With DFT-LDA, we obtain for In4GaSb3As2 in Cm an In$_4$GaAs$_5$–In$_4$GaSb$_5$ mixing energy (Imm2 endmembers as reference) of 20.78 meV/atom.